Computed values

compound  case  theory  remark  result
α-cristobalite SiO2(101) surface with 4.9 NH2/nm²  reaction N-H* + SiH2(NEt2)2 → N-SiH2(NEt2)* + HNEt2 (first ligand exchange), 1.63 nm² cell  HSE06-D3(BJ)//r²SCAN+rVV10  r2SCAN+rVV10 missed its lab check on barriers; the surface is metastable, as it has a lower form  E_act (adsorbed reactants → TS) 1.43 eV; transition state energy E_TS referenced to the non-interacting reactants 0.47 eV; reverse barrier from an intermediate 1.51 eV; overall energy barrier including desorption (largest rise from any state to a subsequent one) 1.43 eV
α-Al2O3(0001) bearing 15.3 bridging OH per nm² (hydroxylated)  reaction O-H* + In(NMe2)3 → O-In(NMe2)2* + HNMe2 (first ligand exchange), 1.37 nm² cell  HSE06-D3(BJ)//r²SCAN+rVV10  r2SCAN+rVV10 missed its lab check on barriers; a barrierless path may exist  E_act (adsorbed reactants → TS) 0.51 eV; transition state energy E_TS referenced to the non-interacting reactants -2.04 eV; E_a,rev (from adsorbed products) 0.69 eV; overall energy barrier including desorption (largest rise from any state to a subsequent one) 0.91 eV
hydrogen-terminated silicon (110) with one Si-H bond per top-layer atom  etch step Cl2(g) → Cl (held as an anion, near the surface but with no covalent bond to it) + Cl (on the site's neighbour Si), with the surface's Si-Si parted, and Si-H formed (the first reaction of Cl2 near the Si-Si chain bond of (*Si)(*SiH)2SiH), 1.25 nm² cell  HSE06-D3(BJ)//r²SCAN+rVV10  r2SCAN+rVV10 missed its lab check on barriers; a lower path may exist; another bond may react more easily; the path was followed in a higher electronic state  E_act (adsorbed reactants → TS) 1.00 eV; transition state energy E_TS referenced to the free reactants 0.81 eV; reverse barrier height 0.37 eV; ΔE‡_overall (maximum of E_j − E_i with state j after state i) 1.00 eV
Ge(100)-(2×1), with one H on each dimer atom  etch step (*Ge)2(*GeH)Ge(OCH3) + H2O(g) → (*Ge)2Ge(OCH3)(OH) + *GeH2 (H2O breaking the Ge-Ge dimer bond), 1.28 nm² cell  RPBE//r²SCAN+rVV10  r2SCAN+rVV10 missed its lab check on barriers  E_act (adsorbed reactants → TS) 1.35 eV; transition state energy E_TS referenced to the free reactants 1.28 eV; reverse barrier height 0.85 eV
H-covered GaN(0001)  reaction AlCH3(g) + H* → AlH(CH3)* (insertion in a surface bond) at a surface Ga atom, H on three top atoms in four, 1.05 nm² cell  HSE06-D3(BJ)//r²SCAN+rVV10  not checked against measurements; a higher saddle may lie on the way; a lower path may exist  barrier height referenced to the adsorbed state 2.82 eV; relative energy of the transition state (zero = separated reactants) -0.21 eV; activation energy of the reverse reaction 2.35 eV
Si0.5Ge0.5(100), with OH on each dimer's Si and H on its Ge, on alternate sides of the row  etch step (*Ge)(*GeH)(*Si)Si(OH) + HF(g) + HF(g) → (*Ge)(*GeH)(*Si)SiF + HF(g) + H2O(g) (HF replacing OH, with a second HF as the proton's relay), at a site where one Si atom starts bonded to O at 1.66, Si at 2.37, Ge at 2.39, Ge at 2.46 Å, 1.22 nm² cell  RPBE//r²SCAN+rVV10  r2SCAN+rVV10 missed its lab check on barriers; one random arrangement of the alloy  E(TS) − E(adsorbed state) 0.89 eV; apparent activation barrier relative to the separated reactants 0.40 eV; E_a,rev (from the adsorbed products) 1.05 eV; overall barrier including desorption (largest rise from any state to a later one) 0.89 eV
β-Si3N4(0001) surface with 6.0 NH2/nm² and 6.0 NH/nm²  reaction N-H* + Si(NCO)4 → N-Si(NCO)3* + HNCO (first ligand exchange), 1.50 nm² cell  HSE06-D3(BJ)//r²SCAN+rVV10  r2SCAN+rVV10 missed its lab check on barriers  E_act (adsorbed reactants → TS) 0.29 eV; transition state energy E_TS referenced to the non-interacting reactants -0.50 eV; E_a,rev (from adsorbed products) 0.61 eV; overall energy barrier including desorption (largest rise from any state to a subsequent one) 0.48 eV
hydroxylated β-Ga2O3 substrate, (010) face, OH site density 5.8 nm^-2 (terminal) and 5.8 nm^-2 (bridging)  reaction O-H* + Ga(NMe2)3 → O-Ga(NMe2)2* + HNMe2 (first ligand exchange), 1.37 nm² cell  HSE06-D3(BJ)//r²SCAN+rVV10  r2SCAN+rVV10 missed its lab check on barriers; a higher saddle may lie on the way; the saddle covers only a later part of the step  activation barrier relative to the start of the reaction pathway 0.40 eV; relative energy of the transition state (zero = separated reactants) -1.52 eV; overall energy barrier including desorption (largest rise from any state to a later one) 0.40 eV